First-principles data

We ran revPBE on BiAlPAs [Pmm2] and found that its mean Fermi velocity is 5.152 10⁵ m/s. When AgCu2Al [P-6m2] is calculated with DFT-LDA, the mean Fermi velocity is 9.578 10⁵ m/s. When Au [Im-3m] is calculated with rSCAN, the mean Fermi velocity is 14.66 10⁵ m/s. When Ru3Ir [Pmm2] is calculated with revTPSS (remark: doubtful), the mean Fermi velocity is 5.280 10⁵ m/s. When BiSi3 [Im-3m] (under biaxial strain of -1% in the (001) plane) is calculated with WC (remark: doubtful), the mean Fermi velocity is 8.920 10⁵ m/s. When L12 TiPt3 is calculated with GGA-PBE, the mean Fermi velocity is 2.797 10⁵ m/s. When simple cubic Sb is calculated with GGA-PBEsol, the mean Fermi velocity is 16.20 10⁵ m/s, the shear modulus (Hill average) is 23.84 GPa, the Young's modulus (Hill average) is 63.63 GPa, the elastic constant C11 is 157.5 GPa, the elastic constant C12 is 17.26 GPa and the elastic constant C44 is 9.21 GPa. As measured, Sb (R-3m) has a shear modulus of 21 GPa (polycrystal) and a Young's modulus of 77.9 GPa (298 K). When LuPd3 [Pm-3m] is calculated with DFT-LDA, the mean Fermi velocity is 3.949 10⁵ m/s. When α-Co [P63/mmc] (under biaxial strain of +1% in the (0001) plane) is calculated with GGA-PBEsol (remark: doubtful), the mean Fermi velocity is 3.448 10⁵ m/s and the energy relative to the unstrained cell is 2.971 meV/atom. We ran MS2 on L11 CuPt and found that its mean Fermi velocity is 7.469 10⁵ m/s. When FePt2Ni [P4/mmm] (uniaxially strained by +2% along [001]) is calculated with GGA-PBEsol, the mean Fermi velocity is 3.430 10⁵ m/s, the spin polarisation near the Fermi level is -54.15 %, the largest spin moment on one atom is 3.114 μB, the energy relative to the unstrained cell is 3.017 meV/atom and the uniaxial stress, positive in tension is 3.893 GPa. When InAs [P4/nmm] is calculated with vdW-DF-cx, the mean Fermi velocity is 5.149 10⁵ m/s.